First-principles data

With PET-OMat-S (machine-learned potential), we obtain for Pb_Bi in Bi2Sn6Pd (P31m) (site fraction 1/6) a substitution energy of -0.14 eV. Calculations on the (001) surface of Sr2Sn (Pnma) (20.0 Å film) with HSE06 yield an ionization potential of 2.61 eV. With r2SCAN, we obtain for BaSrGa4Te8 (C222) a bulk modulus of 24 GPa. With PBEsol, we obtain for Si_Ge in TaZr5Ge4 (P4/m) (site fraction 1/12) a density of states within about 0.4 eV of the Fermi level of 0.620 states/eV per atom. Calculations on V_Mg^{0} in PdMg2Sr (Cmcm) (32-atom supercell) with r2SCAN+D3(BJ)-ATM+SOC yield a density of states within about 0.4 eV of the Fermi level of 0.520 states/eV per atom. Calculations on Zn substituting for Ni in TiCoNi2 (P4/mmm) (1 in 16) with PBEsol yield a lattice constant a of 3.505 Å, a lattice constant c of 3.664 Å, a mean distance from the doped site to its 12 nearest neighbours of 2.547 Å and a change in volume per atom of 0.631 %. With MS1, we obtain for a two-dimensional structure of MoTiSe4 (C2/m) (1L) (remark: doubtful: it includes the strain energy of another functional's geometry) a formation energy of -0.76 eV per atom. Calculations on CsBrClF (P63mc) with PBEsol yield an energy of mixing from CsBrF2 and CsBrCl2 in the P63/mmc structure of 0.240 meV/atom. Calculations on V_Ba^{0} in Ba2PI (R-3m) (28-atom supercell) with TM yield a net spin moment of the cell of 2 μB and a largest spin moment on one atom of 0.219 μB. Calculations on Mg5CdGa2 (Amm2) with PBEsol (remark: doubtful: the cell and its end members may not have kept one structure) yield an energy of mixing from Mg3Ga and Cd3Ga in the Cmcm structure of -20.75 meV/atom. Calculations on Ag_Ir in AuIrTi (C2/m) (site fraction 1/12) with HSE06 yield a substitution energy of 1.03 eV. Calculations on the (10-10) surface plane of hexagonal Be3N2 (7.4 Å thick film) with SCAN+rVV10 yield an electron affinity of 2.07 eV. With WC, we obtain for V_H^{0} (6-fold site) in a sheet of LaH2Cl (72-atom supercell) (remark: doubtful) an ionization potential of 4.65 eV. With r2SCAN, we obtain for the (010) surface plane of Co2Sc2Si (C2/c) (10.0 Å thick film) a density of states within about 0.2 eV of the Fermi level of 0.762 states/eV per atom. With r2SCAN, we obtain for the (100) surface plane of In5Pt (I4/mcm) (7.0 Å thick film) a density of states within about 0.2 eV of the Fermi level of 0.442 states/eV per atom. With PET-OMat-S (machine-learned potential), we obtain for ordered GaP0.4Sb0.6 (Imm2) a formation energy of -0.21 eV per atom. Calculations on Ga2Zn3Ge3N8 (P-4) with PET-OMat-S (machine-learned potential) yield an elastic constant C44 of 131.4 GPa and a Poisson's ratio (Hill average) of 0.251. Calculations on PdPtCo2 (P4/mmm) with PBEsol+DMFT yield a largest lasting moment of a d shell in the paramagnet of 1.799 μB and a largest instantaneous moment of a d shell of 1.943 μB. With r2SCAN, we obtain for C_O (site 1 of 4) in Mg2SiO4 (Cmc2_1) (site fraction 1/24) a substitution energy of 8.50 eV. With SCAN+rVV10, we obtain for V_I^{0} (site 1 of 3) in ordered MgBr0.5I1.5 (Pm) (24-atom supercell) a calculated widest gap near the Fermi level of 2.002 eV and a calculated gap between filled and empty levels of 1.036 eV. Calculations on Li substituting for Sn in L12 Pt3Sn (Pm-3m) (1 in 8) with r2SCAN+rVV10 yield a density of states within about 0.4 eV of the Fermi level of 0.435 states/eV per atom. With HSE03, we obtain for C_Se in 2Ha-TaSe2 (site fraction 1/16) (remark: doubtful: the cells may differ in a second way, such as a distortion that only some of them made, so their differences needn't come from the stated change) a density of states within about 0.4 eV of the Fermi level of 0.403 states/eV per atom. With GW (G0W0@r2SCAN), we obtain for V_O^{0} (site 6 of 8) in NbTaAl2O8 (Cm) (36-atom supercell) a calculated widest gap near the Fermi level of 2.788 eV and a calculated gap between filled and empty levels of 2.335 eV. With r2SCAN, we obtain for the (11-20) surface plane of LuLaO3 (P3m1) (5.6 Å thick film) a mean distance to the nearest neighbour of 2.180 Å, a distance between the film's outermost nuclei of 4.567 Å and a shortest distance between two atoms of 2.006 Å. With BEEF-vdW, we obtain for the (110) surface plane of ordered TlBr0.8I0.2 (I4/mmm) (13.3 Å thick film) (remark: doubtful: it includes the strain energy of another functional's geometry) a surface energy of 0.10 J/m². Calculations on the (110) surface plane of CuAg7 (P4/mmm) (8.1 Å thick film) with PBEsol yield a surface energy of 1.18 J/m². With MACE-MPA-0 (machine-learned potential), we obtain for RuSrBa2Sb2O6 (P-3m1) a volume of 17.4 Å³ per atom. Calculations on InAg6Sr2 (P-3m1) with PET-OMAD-S (machine-learned potential) yield a shear modulus (Hill average) of 14.50 GPa, a Young's modulus (Hill average) of 40.18 GPa, an elastic constant C11 of 73.34 GPa, an elastic constant C12 of 42.28 GPa, an elastic constant C13 of 55.43 GPa and an elastic constant C33 of 82.69 GPa. With SevenNet-0 (machine-learned potential), we obtain for Cl_i^{0} in VCaRbCl6 (P312) (27 atoms per supercell, pure elements as reference) a formation energy of -0.61 eV. Calculations on Ga2Ag3Au8 (Cmmm) with r2SCAN yield a volume of 18.8 Å³ per atom. Calculations on a two-dimensional structure of PtSn2S4Se2 (Cm) (1L) with HSE06+D3 (remark: doubtful) yield an ionization potential of 6.54 eV. With rev-vdW-DF2, we obtain for Sb_Hf in 1T-HfTe2 (P-3m1) (site fraction 1/9) (remark: doubtful) a density of states within about 0.4 eV of the Fermi level of 0.278 states/eV per atom.